First-principles data

Formula, System, Functional, Remark, "Hf 4f7/2 binding energy (referenced to the vacuum level of the adsorbate-free surface, calibrated to one measured line) [eV]"
hydroxylated (1̄11) surface of monoclinic HfO₂ with 2.3 terminal and 2.3 bridging OH groups per nm², "surface Hf atom (bonded to 6 O, and to O of the adsorbate; 1.8 Å below the adsorbate-free surface's top heavy atom) beside intact adsorbed iPrOH, surface coverage 0.76 nm⁻²", PBEsol ΔSCF on r2SCAN+rVV10 geometries, "its lab check passed, but had no case like this; its calibration, in a metal, may not carry over; less sure for a transition metal in a compound", 21.12